Calculations on SrHgCdF₆ (P-62c) with derived from the RPA on the volume (on PBEsol's orbitals) yield a theoretical density from the RPA equilibrium volume of 7.38 g/cc.